Simulation summary

[RPBE on r2SCAN geometries] Mo3Si (Pm-3n), Be in solid solution, Δμi ≤ 0 and vacancy E_f ≥ 0 as the only bounds on the rich limits, no limits from other compounds (remark: not checked against measurements): Mo-rich equilibrium activation enthalpy of interstitial diffusion, with its most stable site as the zero of energy = 4.72 eV, Si-rich equilibrium activation enthalpy of interstitial diffusion, with its most stable site as the zero of energy = 3.49 eV
[LC-ωPBE-D3(BJ)/SMD//B3LYP-D4] reaction of SiF3-N(SiH3)2 (cluster model of silicon nitride) with acetic acid in water that cleaves the Si-N bond, 1 M etchant, 3 more waters treated explicitly, associative channel, distinct from the lowest-lying path found (remark: this method missed its lab check; rough, as a constrained structure stands in for a saddle; ωB97M-V's Si-N barriers are far below those from measured etch rates): ΔG‡ at 25 °C (maximum rise in G from the reactants or any prior minimum) = 40.4 kJ mol⁻¹